Simulation summary

compound	space group	case	functional	mean density of states in a window of roughly ±0.4 eV centred on E_F [states/eV per atom]
211 MAX phase Ti₂AlC	-	Se dopant on a C site, sublattice concentration 1/8	HSE03	0.361
monoclinic Ru₅Al₆ intermetallic	C2/m, monoclinic	-	HISS	0.380